Calculated properties

Crystal; Symmetry; Functional; E_VBM − E_VBM(opposite spin) [eV]; Spin splitting between the conduction band edges [eV]
TlMnInF6; P-31c; r²SCAN+U; 1.22; 0.19